Calculated properties

Calculations on Ni₆SbTe₂ (I4mm) (biaxial ε∥ = -1%, (110) plane) with DFT (LDA) yield a length of lattice vector a of 3.739 angstrom, a lattice parameter c of 18.49 angstrom, a ρ_calc of 9.372 g/cm³, an avg. NN distance rNN of 2.493 angstrom, a shortest Te nearest-neighbour distance of 2.439 angstrom and a distance from Te to its farthest first-shell neighbor of 2.675 angstrom.
With DFT (PBE), we obtain for NiVHfSi₄ (Cmcm) a length of lattice vector a of 3.580 angstrom, a b of 31.00 angstrom and a lattice parameter c of 3.587 angstrom.
With PBE+D3(BJ), we obtain for ReNbS₂Te₂ (P6̄m2) (under an applied pressure of 1 GPa) a length of lattice vector a of 3.356 angstrom, a lattice parameter c of 12.69 angstrom, a ρ_calc of 8.030 g/cm³, an avg. NN distance rNN of 2.591 angstrom, a shortest Re nearest-neighbour distance of 2.408 angstrom and a distance from Re to its farthest first-shell neighbor of 2.408 angstrom.
With DFT (PBE), we obtain for γ-silicon nitride (Fd3̄m) a length of lattice vector a of 7.788 angstrom, a ρ_calc of 3.946 g/cm³, an avg. NN distance rNN of 1.816 angstrom, a shortest Si nearest-neighbour distance of 1.786 angstrom and a distance from Si to its farthest first-shell neighbor of 1.891 angstrom. As measured, it has a = 7.734 Å (γ (cubic spinel), synchrotron radiation) and a density of 4.03 g/cm³ (γ, spinel).